Within r2SCAN, Sc₆P₂SbAs₃ (Cm, no. 8) is found to have a D(E) averaged from about 0.4 eV below to about 0.4 eV above EF of 0.150 states/eV per atom.
C₁₀H₁₀Au₂Cl₂N₂O₂ (P1̄, no. 2) was studied in B1WC, where its theoretical band gap Eg equals 3.28 eV.